According to HSE12s, the cubic Ra2Si (311) surface in Fm-3m (film thickness 9.7 Å) has a calculated band gap of 0.00 eV.

At the DFT-LDA level, monoclinic TiCu4SiSe2Te4 in Cm shows a calculated band gap of 0.00 eV.

At the HSE12 level, the (001) surface of FeSeS in P213 (11.0 Å film) shows a calculated band gap of 3.03 eV.

According to HSE06 hybrid DFT, the tetragonal RhMn4Ta5 (101) surface in P4/mmm (film thickness 11.8 Å) has a calculated band gap of 0.00 eV.

At the HSE06 hybrid DFT level, the trigonal SnCd2S2Se (11-20) surface in P3m1 (film thickness 7.9 Å) shows a calculated band gap of 1.33 eV.

At the DD-RSH-CAM level, orthorhombic ScHg2RbTe4 in I222 shows a calculated band gap of 2.38 eV.

At the HSE06 hybrid DFT level, rhombohedral GaZnAu4Sc2 in R-3m shows a calculated band gap of 0.00 eV.

According to HISS, V2CSn MAX phase in P63/mmc has a calculated band gap of 0.00 eV.

According to HSE06 hybrid DFT, cubic BaSiGe in P213 has a calculated band gap of 0.44 eV.

According to HSE06 hybrid DFT, the tetragonal Au5Pd4 (110) surface in I4/mmm (film thickness 12.0 Å) has a calculated band gap of 0.00 eV.

At the r2SCAN meta-GGA level, the orthorhombic TiV2O5 (001) surface in Cmcm (film thickness 14.6 Å) shows a calculated band gap of 0.26 eV.

At the PBEsol+DMFT level, the cubic SnCoRuMn (110) surface in F-43m (film thickness 6.4 Å) shows a calculated band gap of 0.00 eV.